Zn6SeS5 (space group P31m) was studied in LDA (remark: doubtful: it includes the strain energy of another functional's geometry), where its mixing energy relative to ZnS and ZnSe in the P63mc structure equals 3.594 meV atom⁻¹.